Simulation summary

Q: What does harmonic transition-state theory on r2SCAN+rVV10//rev-vdW-DF2 give for CH3CH* → CH3* + CH* on Al/Rh-terminated RhAl(110) (remark: the same calculation in rev-vdW-DF2 missed its lab check on barriers)?
A: The base-10 logarithm of the forward reaction rate constant in s⁻¹ at 200 °C is -1.6, the base-10 logarithm of the forward reaction rate constant in s⁻¹ at 300 °C is 1.0, the base-10 logarithm of the forward reaction rate constant in s⁻¹ at 400 °C is 2.8 and the base-10 logarithm of the per-site reverse rate constant in s⁻¹ at 300 °C and unit coverages is 2.5.

Task: estimate the DD-PBE0 on r2SCAN geometries result for one additional Ru atom in an sp²-bonded amorphous BN network (defect charge -1, E_F at mid-gap, mean over cells (lowest-energy site in each)) (remark: not checked against measurements; the glass is a bond-switching model; the glass settled further in some cells).
Answer: solution energy referenced to the isolated Ru atom -2.57 eV

Task: estimate the r2SCAN + one-dimensional multiphonon theory with HSE06 coupling result for a Rh-for-Hf substitution in monoclinic hafnium(IV) oxide (total magnetization (μB): 1 for q = -2, 0 for q = -3, metastable minimum for q = -3) (remark: a lower electronic state was found; one vibration describes it poorly; depends on where the coupling is taken; such values missed their lab check badly, and real capture can be far faster).
Answer: σ_n (direct multiphonon, 300 K, q = -2) 1.6e-22 cm²

Task: estimate the rev-vdW-DF2 result for WOI3* → WOI2* + I* on the Si-terminated tetragonal WSi2(112) surface (remark: this method puts whole depositions too far uphill; the surface itself rearranges).
Answer: ΔE of reaction with adsorbates at infinite separation -0.63 eV

Q: What does r2SCAN+rVV10 give for the reaction C6H6N* + H* → aniline at a full inhibitor layer of aniline (bound by aniline + OH* → C6H6N* + H2O; 3.6 per nm²) on w-CoO(0001) with a bridging OH density of 5.7 × 10¹⁴ cm⁻² (Co native oxide model) (surface cell area 1.40 nm²) (remark: this method missed its lab check on layers' densities and losses; a lower path may exist)?
A: The activation energy is 0.87 eV.

Q: What does r²SCAN give for an N atom (bonded to 5 Ti at 2.08 to 2.13 Å; 3.2 Å from the defect's centre; in the electrode's outer plane) at Cl on O's site (2.3 Å into the amorphous HfO2 from the electrode's outer plane) in a stack of amorphous HfO2 between TiN(001) electrodes with 5.2 more O per nm² (remark: one small model of the interface; the stack has a lower, rebuilt form)?
A: The ground-state Bader charge of N is -1.70 e.

Task: estimate the r2SCAN on HSE06 geometries result for a Cu-for-Hf substitution in ordered Hf0.5Zr0.5O2 in Pc, monoclinic (polar orthorhombic phase, Hf and Zr in alternate (001) planes, charge +1, spin 2, about C1 symmetry, nucleus: Hf with 7 O at 2.09 to 2.21 Å, 3.82 Å from the atom with the most spin) (remark: this charge is never the stable one; a lower, rearranged state exists).
Answer: integrated spin magnetization in the atom's Voronoi volume -0.014 electrons

Task: estimate the r²SCAN result for a Ga atom (neighbours O at 1.80, 1.85, 1.88 and 1.97 Å; nearest metal Zn at 2.94 Å; 4.08 Å from the defect) at an O vacancy (charge +1; the missing O was bonded to 2 In, 1 Ga and 1 Zn; nearest metals Ga at 1.8 Å, Zn at 2.3 Å, In at 2.4 Å, In at 3.1 Å and Ga at 3.7 Å) in InGaZnO4 in a low-density amorphous state at 5.24 g/cm³ (remark: a learned potential made the glass; this form is never the stable one in HSE06).
Answer: s-orbital spin population in the atom's PAW sphere 0.005 electrons, on-site p spin magnetisation within the PAW radius 0.005 electrons and d component of the site-projected spin magnetisation (PAW sphere) 0.002 electrons

Task: estimate the r2SCAN+rVV10 result for a shorted capacitor of polar (Pca21) Hf0.5Zr0.5O2 (001) between Ta(110) electrodes (8 cation planes thick, ordered alloy, bcc Ta strained to fit the film, abrupt single-domain model, polarization counted from cubic fluorite) (remark: the same calculation in HSE06 missed its lab check).
Answer: n-type SBH (polarization away from the interface) 1.22 eV, φ_Bn at the interface where P points from the film into the electrode 1.58 eV, hole injection barrier at the electrode from which the polarization points away 3.40 eV and hole SBH at the interface on the head side of the polarization vector 3.04 eV

Task: estimate the scalar-relativistic Hartree-Fock result for a two-atom system of uncharged Ti and La in free space (lowest state found, E(AB) − E(A) − E(B)) (remark: not checked against measurements).
Answer: pair potential V(r) at r = 2.2 Å 2.465 eV

Task: estimate the HSE result for an O vacancy with added 2 F near the interface of amorphous HfO2 on amorphous InGaZn4O7 (1.0 Å into the amorphous HfO2 from interface 1) (remark: one site in one model; the defect moves or rebonds away from this site; a lower structure may be missing; not checked against measurements).
Answer: energy of reaction for passivation, atoms referenced to F2 molecules, Fermi energy at midgap of a-InGaZn4O7 (negative = exothermic) -3.98 eV and passivation reaction energy (negative if exothermic) from 2 HF, releasing H2, Fermi level at mid-gap of amorphous InGaZn4O7 1.83 eV

Task: estimate the HSE06-D3(BJ)//r2SCAN+rVV10 result for the reaction Si-H* + TaCl5 → Si-TaCl4* + HCl (ligand exchange on a hydrogen-ended surface) on Si(100)-(2×1):H (one H per dimer atom) (cell area 1.18 nm²) (remark: not checked against measurements).
Answer: energy barrier relative to the adsorbed reactants 1.26 eV, energy of the transition state with respect to the infinitely separated reactants 0.26 eV, reverse barrier from the adsorbed products 0.25 eV and overall ΔE‡ including the desorption step (greatest rise from any state to any that follows it) 1.26 eV

Q: What does rev-vdW-DF2//r2SCAN+rVV10 give for the reaction C2H3O2* + H2 → AcOH + H* at a full inhibitor layer of acetic acid (bound by AcOH + OH* → C2H3O2* + H2O; 4.1 per nm²) on amorphous TiO2 with 4.1 OH per nm² (1.46 nm² cell) (remark: r2SCAN+rVV10 missed its lab check on layers' densities and losses; one patch of a glass that a learned potential made)?
A: The reaction energy to the adsorbed products, relative to the separated reactants is 1.11 eV, the ΔE_rxn (separated reactants → separated products) is 2.18 eV and the byproduct desorption energy, E_des is 1.07 eV.

Q: What does r2SCAN+rVV10 give for a gain peak (mostly the symmetric N-H stretch of weakly hydrogen-bonded NH2 bonded to Si) in the infrared difference spectrum (after less before, reacting groups only, field normal to the surface, 20 cm-1 line width) of the step N-H* + Si(nPr)Cl3 → N-Si(nPr)Cl2* + HCl on (0001) face of beta-Si3N4 carrying 6.0 NH2 sites and 6.0 NH sites per nm² (1.5 nm² surface cell) (remark: such values missed their lab check in r2SCAN+rVV10; the product may have lower forms)?
A: The ω_harm is 3504 cm⁻¹.

Q: What does RPBE//rev-vdW-DF2 give for H adlayer on the Al-terminated NiAl(100) surface (supercell area of 1.0 nm²) (remark: not checked against measurements)?
A: The mean reaction energy per adsorbate for forming the adlayer from H2(g), at 1.0 nm⁻² is -0.42 eV, the mean reaction energy per adsorbate for forming the adlayer from H2(g), at 4.0 nm⁻² is -0.36 eV, the mean reaction energy per adsorbate for forming the adlayer from H2(g), at 6.0 nm⁻² is -0.32 eV, the mean reaction energy per adsorbate for forming the adlayer from H2(g), at 8.0 nm⁻² is -0.27 eV, the mean reaction energy per adsorbate for forming the adlayer from H2(g), at 10.0 nm⁻² is -0.23 eV and the mean reaction energy per adsorbate for forming the adlayer from H2(g), at 12.1 nm⁻² is -0.16 eV.

Q: What does r²SCAN give for the hop of a single Sb impurity into an adjacent Rh vacancy in elemental rhodium (Rh) in Fm-3m, cubic (jump distance 2.69 Å, fractional displacement (0, 0.5, 0.5)) (remark: not checked against measurements)?
A: The migration energy E_m is 0.88 eV.

Q: What does HSE06-D3(BJ)//r2SCAN+rVV10 give for the reaction O-H* + O-GaMe2* → (O)2GaMe* + CH4 (later ligand exchange; following O-H* + GaMe3 → O-GaMe2* + CH4; the grafted Ga is bonded to one O and one OH of the surface) on hydroxylated β-Ga2O3(010), with 5.8 terminal OH and 5.8 bridging OH per nm² (1.37 nm² cell) (remark: r2SCAN+rVV10 missed its lab check on barriers)?
A: The activation barrier is 0.83 eV and the reverse barrier from the adsorbed products is 1.28 eV.

Q: What does HSE give for Al on Ge's site in diamond-cubic Ge in Fd-3m (remark: this method missed its lab check)?
A: The highest stable charge state is 0.00 e and the lowest stable charge state is -1 e.

Task: estimate the ωB97M-V/SMD//B3LYP-D4 result for Al-N cleavage by HF2⁻(aq) in a model of AlN in alkali (cluster: [Al(OH)3-NH2]⁻) (3 extra explicit H2O, [etchant] = 1 M, incoming ligand coordinates to the metal first) (remark: this method missed its lab check; continuum solvation is poor at so high a charge; the metal has fewer neighbors than in many solids, so may react far more easily than its film; the metal may hold too few waters; ωB97M-V's barriers on metals are below measured ones).
Answer: gas-phase ΔE_el part of the activation Gibbs energy at 25 °C 85.8 kJ/mol, solvation part of ΔG_act (continuum model, T = 25 °C) -74.6 kJ/mol, ZPE contribution to ΔG‡ at 25 °C 0.1 kJ/mol, thermal enthalpy term in the activation free energy at 25 °C -1.3 kJ/mol and entropic barrier −TΔS‡ at 25 °C 2.6 kJ/mol

Task: estimate the RPBE//rev-vdW-DF2 result for AlCl(ads) on Cu(111) (supercell area of 0.9 nm²) (remark: not checked against measurements; the surface itself rearranges; at best metastable in rev-vdW-DF2).
Answer: average E_ads at 13.3 adsorbates/nm², negative for exothermic adsorption -1.09 eV

Q: What does ωB97X-D3(BJ) give for the transition state of the gas-phase abstraction Ni(tmeda)Cl2 + H → Ni(tmeda)Cl + HCl (doublet path; tmeda: tetramethylethylenediamine)?
A: The absolute frequency of the imaginary mode is 132 cm⁻¹, the r(Ni–H) for the extra bond linking the two reactants is 1.62 Å, the Ni–H Mayer BO (additional inter-reactant bond) is 0.32, the overall charge on the first reactant's atoms by Hirshfeld (stockholder) partitioning is -0.08 e and the net spin population on the first reactant fragment is 1.02.

Q: What does HSE06 ΔSCF give for an O atom (bonded to 1 Ga at 1.97 Å, 1 Zn at 2.09 Å and 2 In at 2.11 to 2.45 Å; 1.2 Å from the defect's centre; 6.8 Å into the amorphous InGaZnO4 from the interface) at an O vacancy (charge +2; 6.4 Å into the amorphous InGaZnO4 from the interface) in a stack of amorphous Al2O3 on amorphous InGaZnO4 (remark: atoms' shifts narrowly missed their lab check; one small model of the interface; includes a wider rearrangement of the stack; atoms move off their sites; the defect has rebonded away from its first site)?
A: The O 1s chemical shift from the average binding energy in the bulk-like region of the amorphous InGaZnO4 in the absence of the defect is 1.03 eV.

Q: What does PBE0-D3(BJ)//ωB97X-D3(BJ) give for the gas-phase dissociative ionization e⁻ + CHClI → CHCl + I⁺ + 2 e⁻ (remark: not checked against measurements; a ground state's spin is unsure)?
A: The thermodynamic threshold energy at 0 K is 13.03 eV.

Q: What does PBEsol (partly with r2SCAN force constants) + T-matrix and Boltzmann transport give for P on Ga's site in zinc-blende GaAs in F-43m (neutral, 1e20 defects/cm³) (remark: the same calculation in r2SCAN missed its lab check; from a small supercell, whose images affect the defect strongly; the force constants are rough)?
A: The avg. phonon-defect relaxation rate 1/τ_def (f = 0.5 THz) is 0.70 ns⁻¹, the avg. phonon-defect relaxation rate 1/τ_def (f = 1 THz) is 25 ns⁻¹, the avg. phonon-defect relaxation rate 1/τ_def (f = 1.5 THz) is 220 ns⁻¹, the avg. phonon-defect relaxation rate 1/τ_def (f = 2 THz) is 68 ns⁻¹, the avg. phonon-defect relaxation rate 1/τ_def (f = 3 THz) is 38 ns⁻¹ and the avg. phonon-defect relaxation rate 1/τ_def (f = 4 THz) is 36 ns⁻¹.

Task: estimate the ωB97M-V//ωB97X-D3(BJ) result for the gas-phase dissociative ionization e⁻ + GeCl2Br → GeClBr + Cl⁺ + 2 e⁻ (remark: not checked against measurements).
Answer: thermodynamic threshold energy at 0 K 14.93 eV

Q: What does r2SCAN+rVV10//rev-vdW-DF2 give for SiF2N(CH3)2* → N(CH3)2* + SiF2* on Ni-terminated δ-Ni2Si(100) (lattice parameters b < a < c) (remark: not checked against measurements)?
A: The ΔE of reaction with adsorbates at infinite separation is 0.66 eV.

Q: What does r2SCAN with HSE06 band edges give for Ag on C's site in C in Fd-3m (in the growth that favours it most, with chemical potentials relative to the elements of 0 eV for Ag and 0.12 eV for C) (remark: not converged with the cell's size; not checked against measurements)?
A: The E_form at the VBM (q = +1) is 13.07 eV, the E_form at the VBM (q = 0) is 14.71 eV, the E_form at the VBM (q = -1) is 18.21 eV, the E_form at the VBM (q = -2) is 22.75 eV and the formation energy ΔE_f with the Fermi level at the center of the bandgap is 14.71 eV.

Task: estimate the PBE0-D3(BJ)//ωB97X-D3(BJ) result for the gas-phase dissociation HfCl3Br → HfCl3 + Br (remark: not checked against measurements).
Answer: BDE(0 K) 4.51 eV

Task: estimate the HSE result for an O vacancy near the interface of monoclinic HfO2(001) on amorphous SiO2 (3.4 Å into the monoclinic HfO2 from interface 1, at a site bonded to 3 Hf) (remark: one site in one model; this method missed its lab check).
Answer: isotropic 177Hf hyperfine parameter at the most spin-polarized atom in charge state -1 -2.5 MHz

Task: estimate the HSE06 on r2SCAN+rVV10 geometries result for monoclinic (P21/c) Hf0.5Zr0.5O2 with Ti on 37.5% of the cation sites (stress-free, one quasi-random Ti12Hf10Zr10O64 cell) (remark: not checked against measurements).
Answer: calculated VBM–CBM gap (counting any defect levels) 4.28 eV

Q: What does r²SCAN give for substitutional P solute on the N site at the (0001) deformation fault (I2) in indium mononitride (InN) in P63mc, hexagonal (in the q = 0 charge state) (remark: not checked against measurements)?
A: The E_seg at the site nearest the fault plane, negative for binding is -0.124 eV and the Δγ per 1% of sites (dilute random solution estimate) is -1.7 mJ/m².

Task: estimate the HSE result for interstitial Pd in monoclinic ZrO2 in P21/c (remark: a lower state may be missing; a further charge may be stable; this method missed its lab check).
Answer: lowest stable charge state 0.00 e